SnSi2 (space group P3m1) by DFT-PBEsol → unit cell dimension a 4.105 Å, c 20.15 Å
TiAlO3 (space group R-3), zirconium atom occupying a titanium lattice site (Zr(Ti)), 1 in 8 by DFT-PBE → unit cell dimension a 4.961 Å, c 13.97 Å, mean dopant-site bond length (CN = 6) 2.109 Å, relative change in volume per atom 1.776 %
HfTi7N4 (space group Amm2), S substituting for N (site 1 of 3), 1 in 8 by DFT (r2SCAN) → unit cell dimension a 6.206 Å, cell length b 7.079 Å, c 7.218 Å, mean dopant-site bond length (CN = 6) 2.274 Å, relative change in volume per atom 4.254 %
LiAlO2 (space group P3m1), Pb substituting for Al, 1 in 9 by DFT-PBEsol → unit cell dimension a 3.072 Å, c 5.218 Å, mean dopant-site bond length (CN = 4) 2.488 Å, relative change in volume per atom 7.104 %
Hg5S4Te (space group I-4m2), As substituting for S (site 2 of 2), 12.5% As by DFT (r2SCAN) → unit cell dimension a 4.282 Å, c 30.70 Å, mean dopant-site bond length (CN = 4) 2.555 Å, relative change in volume per atom 0.833 %
Au2AgSn (space group P-6m2) by DFT (LDA) → unit cell dimension a 4.118 Å, c 5.601 Å, theoretical density 12.53 g/cm^3, average distance from each atom to its closest neighbor 2.754 Å, min. internuclear distance 2.748 Å
TiSnS4 (space group P3m1), bismuth atom occupying a tin lattice site (Bi(Sn)), 1 in 4 by PBE+D3(BJ) → unit cell dimension a 3.564 Å, c 11.45 Å, mean dopant-site bond length (CN = 6) 2.667 Å, relative change in volume per atom 1.579 %
Ga3PAsSb (space group P3m1), bismuth atom occupying an antimony lattice site (Bi(Sb)), 1 in 4 by DFT-PBEsol → unit cell dimension a 4.068 Å, c 10.00 Å, mean dopant-site bond length (CN = 4) 2.637 Å, relative change in volume per atom 0.876 %
TaNbO5 (space group P2/m) by DFT (r2SCAN) (remark: doubtful) → unit cell dimension a 5.579 Å
IrNiAs (space group P4/nmm), Cu substituting for Ni, 12.5% Cu by DFT-PBEsol → unit cell dimension a 3.605 Å, c 6.108 Å, mean dopant-site bond length (CN = 12) 2.593 Å, relative change in volume per atom 0.674 %
W4MoN5 (space group P-6m2) by DFT-PBEsol → unit cell dimension a 2.846 Å, c 14.36 Å
SiSSe (space group P1), P substituting for Se (site 1 of 4), 8.33% P by DFT-PBEsol → unit cell dimension a 5.887 Å, cell length b 6.015 Å, c 7.959 Å, mean dopant-site bond length (CN = 2) 2.249 Å, relative change in volume per atom -1.140 %
NbWTe4 (space group P-6m2), bismuth atom occupying a tellurium lattice site (Bi(Te)) (next to 3 Nb), 1 in 16 by rev-vdW-DF2 → unit cell dimension a 3.559 Å, c 14.23 Å, mean dopant-site bond length (CN = 3) 3.007 Å, relative change in volume per atom 0.072 %
3C-silicon carbide by DFT-PBEsol → unit cell dimension a 4.359 Å, theoretical density 3.215 g/cm^3, average distance from each atom to its closest neighbor 1.888 Å, mean bond length at the Si site for 4-fold coordination 1.888 Å; vs experiment: a = 4.35 Å (fcc), density 3.21 g/cm³ (3C)
CuAu-ordered copper indium diselenide by DFT (r2SCAN) → unit cell dimension a 4.125 Å, c 5.780 Å
Bi2Sb2SeTe5, cadmium atom occupying an antimony lattice site (Cd(Sb)) (next to 1 Se and 5 Te) in a sheet, 1 in 4 by DFT-PBEsol → unit cell dimension a 4.225 Å, cell length b 7.323 Å, distance between the outermost atomic planes 7.440 Å, mean dopant-site bond length (CN = 6) 3.042 Å, areal strain based on area per atom -0.819 %
InGa4N5 (space group R3m), silicon atom occupying a gallium lattice site (Si(Ga)) (site 2 of 4), 1 in 12 by DFT-PBE → unit cell dimension a 3.275 Å, c 40.52 Å, mean dopant-site bond length (CN = 4) 1.811 Å, relative change in volume per atom -0.433 %
Sn3GeO8 (space group Pmmm) by DFT-PBEsol → unit cell dimension a 3.133 Å, cell length b 6.599 Å, c 6.662 Å
Cd2ZnSSe2 (space group Cm), copper atom occupying a zinc lattice site (Cu(Zn)) (next to 1 S and 3 Se), 16.7% Cu by DFT (r2SCAN) → unit cell dimension a 15.38 Å, cell length b 4.143 Å, c 9.968 Å, mean dopant-site bond length (CN = 4) 2.418 Å, relative change in volume per atom -0.601 %
yttrium pyrogermanate (space group C2/m), titanium atom occupying an yttrium lattice site (Ti(Y)), 1 in 6 by DFT-PBEsol → unit cell dimension a 6.883 Å, cell length b 8.955 Å, c 4.916 Å, mean dopant-site bond length (CN = 6) 2.064 Å, relative change in volume per atom -3.485 %
PdCu7 (space group Pmmm), Cd substituting for Cu (site 4 of 4), 14.3% Cd by DFT (LDA) → unit cell dimension a 2.701 Å, cell length b 5.345 Å, c 6.838 Å, mean dopant-site bond length (CN = 12) 2.687 Å, relative change in volume per atom 8.034 %
BiSb3S2Te4 (space group Cm) by DFT (LDA) → unit cell dimension a 19.52 Å, cell length b 4.148 Å, c 7.163 Å, theoretical density 6.648 g/cm^3, average distance from each atom to its closest neighbor 2.841 Å, conventional unit-cell parameter β 98.25 deg
Ni2MgSn (space group Fm-3m) by DFT-PBEsol → unit cell dimension a 6.092 Å, theoretical density 7.649 g/cm^3, average distance from each atom to its closest neighbor 2.638 Å, min. internuclear distance 2.638 Å; vs experiment: a = 6.097 Å (D0_3)
TiSi (space group Cmmm) by DFT-PBE → unit cell dimension a 3.635 Å, cell length b 4.212 Å, c 3.811 Å